First-principles data

compound & symmetry & system & method & E_surf [J/m²] \\
\hline
Na(H₃PO₄)(H₂PO₄) & P2₁/c & (001) face, terminated by H (out of HO₂) over O (out of PO), H, O, P (out of PO), 2 O (out of HO₂) and HO₂ & r2SCAN & 0.30 \\